Within PBEsol+SOC, MnPdPtO6 (P312, #149) is found to have a maximum spin magnetic moment on a single atom of 2.737 μB and a largest absolute orbital contribution to an atom's magnetic moment of 0.020 μB.